Computed values

| Formula | Symmetry | Functional | Result |
|---|---|---|---|
| CsNaFeO3 | Cmcm | r2SCAN+U | highest magnetic moment on any atom 3.14 μB; saturation magnetic polarisation J_s 0.00 T; min(E_non-FM) − E_FM -70 meV per magnetic atom |
| tetragonal CsCoFeO4 | I-4, #82 | r2SCAN+rVV10 | highest magnetic moment on any atom 3.73 μB; saturation magnetic polarisation J_s 0.84 T |
| orthorhombic Li3Ni2TaO6 | Fddd, #70 | r2SCAN+U | highest magnetic moment on any atom 1.67 μB; saturation magnetic polarisation J_s 0.00 T; min(E_non-FM) − E_FM -44 meV per magnetic atom |
| orthorhombic Sr7V2H2O9 | Immm, #71 | r2SCAN meta-GGA | highest magnetic moment on any atom 1.25 μB; saturation magnetic polarisation J_s 0.00 T; min(E_non-FM) − E_FM -111 meV per magnetic atom |
| trigonal Co4H | P-3m1, #164 | r2SCAN meta-GGA | highest magnetic moment on any atom 1.95 μB; saturation magnetic polarisation J_s 1.79 T; modulus of the electron spin polarization P(E_F) 65 %; min(E_non-FM) − E_FM 115 meV per magnetic atom |
| orthorhombic Zr2VCr2Al | Cmcm, #63 | r2SCAN meta-GGA | highest magnetic moment on any atom 2.69 μB; saturation magnetic polarisation J_s 0.06 T; modulus of the electron spin polarization P(E_F) 3 % |
| monoclinic CsEuGeS4 | P21, #4 | r2SCAN+rVV10 | highest magnetic moment on any atom 6.34 μB; saturation magnetic polarisation J_s 0.36 T; modulus of the electron spin polarization P(E_F) 98 %; min(E_non-FM) − E_FM 0.0 meV per magnetic atom |
| cubic Cs2AgFeF6 | Fm-3m, #225 | r2SCAN meta-GGA | highest magnetic moment on any atom 4.01 μB; saturation magnetic polarisation J_s 0.00 T; min(E_non-FM) − E_FM -7 meV per magnetic atom |
| monoclinic K3Fe2Cl7F2 | Cm, #8 | r2SCAN+U+rVV10 | highest magnetic moment on any atom 3.86 μB; saturation magnetic polarisation J_s 0.00 T; min(E_non-FM) − E_FM -58.6 meV per magnetic atom |
| orthorhombic CaEu2SnS4 | Cmmm, #65 | r2SCAN meta-GGA | highest magnetic moment on any atom 6.79 μB; saturation magnetic polarisation J_s 0.00 T; min(E_non-FM) − E_FM 0.0 meV per magnetic atom |
| VO | Cmcm | r2SCAN meta-GGA | highest magnetic moment on any atom 2.02 μB; saturation magnetic polarisation J_s 0.00 T |
| trigonal Fe3ICl5 | P31m, #157 | r2SCAN+rVV10 | highest magnetic moment on any atom 3.50 μB; saturation magnetic polarisation J_s 0.00 T; min(E_non-FM) − E_FM -10 meV per magnetic atom |
| GdPdAuIn | R-3m | r2SCAN meta-GGA | highest magnetic moment on any atom 7.08 μB; saturation magnetic polarisation J_s 0.00 T; modulus of the electron spin polarization P(E_F) 0.0 % |
| cubic Li2CaAmH6 | Fm-3m, #225 | r2SCAN meta-GGA | highest magnetic moment on any atom 6.23 μB; saturation magnetic polarisation J_s 0.84 T; modulus of the electron spin polarization P(E_F) 100 %; min(E_non-FM) − E_FM 43 meV per magnetic atom |
| rhombohedral RbMnCl4 | R-3, #148 | r2SCAN+U+rVV10 | highest magnetic moment on any atom 3.78 μB; saturation magnetic polarisation J_s 0.29 T; min(E_non-FM) − E_FM 34 meV per magnetic atom |
| rhombohedral U3N4S | R-3m, #166 | HSE06 hybrid DFT | highest magnetic moment on any atom 1.19 μB; saturation magnetic polarisation J_s 0.39 T; min(E_non-FM) − E_FM 68 meV per magnetic atom |